SrFe2ZrO6 [P4/mmm]; LDA; DOS within ~0.2 eV of E<sub>F</sub>: 0.560 states/eV per atom; spin polarization ratio near the Fermi energy: -57.46 %; highest spin magnetic moment among all atomic sites: 1.412 μ_B
La2Mn3AuSi4 [P-4m2]; r2SCAN (remark: doubtful: it includes the strain energy of another functional's geometry); ΔH<sub>f</sub>: -0.54 eV per atom